clean Si(100) (p(2×2), buckled dimers), one impact of a neutral 25 eV Ar atom, incident along the normal, aimed at a point 0.1 Å from the middle of the widest gap between the top atoms, on a line that passes 2.00 Å from Si 1.4 Å below the top and 0.10 Å from Si 2.7 Å below the top, slab at 0 K / r2SCAN molecular dynamics (remark: not checked against measurements; the slab is thin for this impact; one trajectory, not a mean) / kinetic energy of the reflected Ar: 0.78 eV / share of its energy that the reflected Ar keeps: 3.1 % / exit angle of the reflected Ar (from the normal): 4 degrees / scattering angle of the reflected Ar (from its incident direction): 176 degrees